DFT results

Formula & Symmetry & Functional & Average distance between Sb and its 3 nearest neighbours [Å] \\
\hline
Al$_2$InB$_3$Sb$_6$ & No. 8 & DFT (r2SCAN) & 2.462 \\
Sb$_3$AsP$_4$ & No. 1 & PBE+D3(BJ) & 2.599 \\